When an O vacancy near the polar 4H-SiC/SiO2 interfaces (model 3) (amorphous SiO2 on 4H-SiC(000-1) (C face), interface no. 2, 2.3 Å from the interface into the SiO2, site with 2 Si nearest neighbours) is calculated with HSE06 (remark: one site in one model; one charge is only metastable; this method missed its lab check; includes rebonding), the E_vert(+1 → 0) − E_V in 4H-SiC is 2.75 eV, the lattice relaxation energy following the vertical +1 → 0 transition is 3.46 eV and the mass-weighted structural difference between the equilibrium geometries in charge states +1 and 0 is 8.7 amu^½ Å.